Computed values

## Ge₄Se₃S (space group R3m)
rVV10 results
elastic stiffness constant C33: 37.93 GPa
elastic stiffness constant C44: 27.18 GPa
maximum zone-centre vibrational frequency of the computational cell: 208.6 cm-1
mixing energy relative to GeS and GeSe in the R3m structure: 4.380 meV atom⁻¹
Poisson's ratio (Voigt–Reuss–Hill average): 0.259

## Sb2Cl3I3 (space group P31m)
PBE+D3(BJ) results
elastic stiffness constant C33: 15.19 GPa
elastic stiffness constant C44: 3.25 GPa
Poisson's ratio (Voigt–Reuss–Hill average): 0.268

## CdZrSb2 (space group P3m1)
DFT (PBE) results
elastic stiffness constant C33: 64.36 GPa
elastic stiffness constant C44: 19.64 GPa
Poisson's ratio (Voigt–Reuss–Hill average): 0.345

## BiSbBr₆ (space group R3)
optB88-vdW results
elastic stiffness constant C33: 20.08 GPa
elastic stiffness constant C44: 6.38 GPa

## Cd₃Hg₂Te₅ (space group R3m)
PBE+D4 results
elastic stiffness constant C33: 61.73 GPa
elastic stiffness constant C44: 9.85 GPa
Poisson's ratio (Voigt–Reuss–Hill average): 0.371

## BeSnP₂ (space group I4̄2d)
DFT (PBE) results
elastic stiffness constant C33: 122.3 GPa
elastic stiffness constant C44: 61.63 GPa
Poisson's ratio (Voigt–Reuss–Hill average): 0.218
longitudinal acoustic velocity (polycrystalline average): 5.989 km s⁻¹
aggregate shear-wave velocity VS: 3.594 km s⁻¹
θD^el: 435.2 K

## GeSb2SeTe3 (space group R3m)
DFT-LDA results
elastic stiffness constant C33: 61.41 GPa
elastic stiffness constant C44: 41.09 GPa

## MoSi₃C₄ (space group P3m1)
DFT (PBE) results
elastic stiffness constant C33: 491.1 GPa
elastic stiffness constant C44: 107.7 GPa

## Mo2CrN3 (space group P-6m2)
DFT (PBEsol) results
elastic stiffness constant C33: 845.5 GPa
elastic stiffness constant C44: 141.5 GPa
Poisson's ratio (Voigt–Reuss–Hill average): 0.274

## InAlO₃ (space group R3c)
DFT (PBEsol) results
elastic stiffness constant C33: 255.4 GPa
elastic stiffness constant C44: 93.89 GPa

## Cs₂AgGaCl₆ (space group P3̄m1)
DFT (PBE) results
elastic stiffness constant C33: 29.87 GPa
elastic stiffness constant C44: 1.16 GPa
Poisson's ratio (Voigt–Reuss–Hill average): 0.316

## WC-type TaC (space group P6̄m2)
DFT (PBEsol) results
elastic stiffness constant C33: 790.0 GPa
elastic stiffness constant C44: 88.22 GPa

## SrPd2PAs (space group P4mm)
DFT (PBE) results
elastic stiffness constant C33: 102.2 GPa
elastic stiffness constant C44: 26.48 GPa

## HfWTe8 (space group P422)
DFT (PBE) results
elastic stiffness constant C33: 80.48 GPa
elastic stiffness constant C44: 12.17 GPa

## In₂Ga₂Te₃S (space group R3m)
PBE+D3(BJ) results
elastic stiffness constant C33: 37.17 GPa
elastic stiffness constant C44: 13.14 GPa
maximum zone-centre vibrational frequency of the computational cell: 245.1 cm-1
Poisson's ratio (Voigt–Reuss–Hill average): 0.255

## TiTa2Ru3 (space group P4/mmm)
DFT (PBEsol) results
elastic stiffness constant C33: 356.1 GPa
elastic stiffness constant C44: 89.75 GPa

## ScSbSe₂Te (space group R3m)
PBE+D3(BJ) results
elastic stiffness constant C33: 60.72 GPa
elastic stiffness constant C44: 28.43 GPa
Poisson's ratio (Voigt–Reuss–Hill average): 0.233

## In₃P₂As (space group I4/mmm)
DFT (PBEsol) results
elastic stiffness constant C33: 170.4 GPa
elastic stiffness constant C44: 24.31 GPa
Poisson's ratio (Voigt–Reuss–Hill average): 0.301
longitudinal acoustic velocity (polycrystalline average): 4.540 km s⁻¹
aggregate shear-wave velocity VS: 2.421 km s⁻¹
θD^el: 291.8 K

## CdZnSnGeO6 (space group R3)
DFT (PBE) results
elastic stiffness constant C33: 26.66 GPa
elastic stiffness constant C44: 16.83 GPa
maximum zone-centre vibrational frequency of the computational cell: 614.7 cm-1
mixing energy relative to CdZnSn₂O₆ and CdZnGe₂O₆ in the R3 structure: 4.889 meV atom⁻¹
Poisson's ratio (Voigt–Reuss–Hill average): 0.127
longitudinal acoustic velocity (polycrystalline average): 3.606 km s⁻¹

## Hf2Se3S (space group P-3m1)
PBE+D3(BJ) results
elastic stiffness constant C33: 44.21 GPa
elastic stiffness constant C44: 13.12 GPa
maximum zone-centre vibrational frequency of the computational cell: 288.2 cm-1
mixing energy relative to HfS₂ and HfSe₂ in the P3̄m1 structure: 2.732 meV atom⁻¹

## Ta₂NbN₃ (space group P6̄2c)
DFT (PBE) results
elastic stiffness constant C33: 643.0 GPa
elastic stiffness constant C44: 180.7 GPa
Poisson's ratio (Voigt–Reuss–Hill average): 0.251
longitudinal acoustic velocity (polycrystalline average): 6.712 km s⁻¹
aggregate shear-wave velocity VS: 3.872 km s⁻¹
θD^el: 566.5 K

## Mg4AsBr5 (space group P-62m)
r2SCAN meta-GGA results
elastic stiffness constant C33: 72.20 GPa
elastic stiffness constant C44: 15.76 GPa
Poisson's ratio (Voigt–Reuss–Hill average): 0.352

## chalcopyrite CdSnP₂
r2SCAN+D3(BJ) results
elastic stiffness constant C33: 92.80 GPa
elastic stiffness constant C44: 43.46 GPa
Poisson's ratio (Voigt–Reuss–Hill average): 0.298
longitudinal acoustic velocity (polycrystalline average): 4.763 km s⁻¹
aggregate shear-wave velocity VS: 2.556 km s⁻¹
θD^el: 290.1 K
experiment: Debye temperature 264 K (chalcopyrite)

## MoPI (space group P6₃mc)
PBE+D3(BJ) results
elastic stiffness constant C33: 151.6 GPa
elastic stiffness constant C44: 44.75 GPa

## PbGeCSi (space group P3m1)
DFT-LDA results
elastic stiffness constant C33: 230.7 GPa
elastic stiffness constant C44: 43.43 GPa
Poisson's ratio (Voigt–Reuss–Hill average): 0.232
longitudinal acoustic velocity (polycrystalline average): 4.907 km s⁻¹
aggregate shear-wave velocity VS: 2.900 km s⁻¹
θD^el: 360.8 K

## TiCoNiSi₆ (space group I4mm)
DFT-LDA results
elastic stiffness constant C33: 245.9 GPa
elastic stiffness constant C44: 115.8 GPa

## Ni₂CuZn₃ (space group P4/mmm)
DFT (PBEsol) results
elastic stiffness constant C33: 168.1 GPa
elastic stiffness constant C44: 105.3 GPa

## CdAlGaSe₄ (space group I4̄)
DFT (PBEsol) results
elastic stiffness constant C33: 51.77 GPa
elastic stiffness constant C44: 30.27 GPa
maximum zone-centre vibrational frequency of the computational cell: 359.4 cm-1
mixing energy relative to CdGa₂Se₄ and CdAl₂Se₄ in the I4̄ structure: 0.281 meV atom⁻¹
Poisson's ratio (Voigt–Reuss–Hill average): 0.267
longitudinal acoustic velocity (polycrystalline average): 3.601 km s⁻¹

## Sr₂F₃Cl (space group R3m)
DFT (PBE) results
elastic stiffness constant C33: 52.02 GPa
elastic stiffness constant C44: 11.53 GPa

## Ge₃C (space group P6̄m2)
DFT (PBEsol) results
elastic stiffness constant C33: 240.2 GPa
elastic stiffness constant C44: 44.49 GPa
Poisson's ratio (Voigt–Reuss–Hill average): 0.304
longitudinal acoustic velocity (polycrystalline average): 5.114 km s⁻¹
aggregate shear-wave velocity VS: 2.712 km s⁻¹
θD^el: 348.4 K

## AlGaS3 (space group R3c)
DFT (PBEsol) results
elastic stiffness constant C33: 171.8 GPa
elastic stiffness constant C44: 38.86 GPa
maximum zone-centre vibrational frequency of the computational cell: 394.6 cm-1
Poisson's ratio (Voigt–Reuss–Hill average): 0.303
longitudinal acoustic velocity (polycrystalline average): 6.688 km s⁻¹
aggregate shear-wave velocity VS: 3.554 km s⁻¹

## ZrTiVN₃ (space group P3m1)
DFT (PBEsol) results
elastic stiffness constant C33: 481.2 GPa
elastic stiffness constant C44: 214.7 GPa
Poisson's ratio (Voigt–Reuss–Hill average): 0.253
longitudinal acoustic velocity (polycrystalline average): 8.957 km s⁻¹
aggregate shear-wave velocity VS: 5.151 km s⁻¹
θD^el: 795.3 K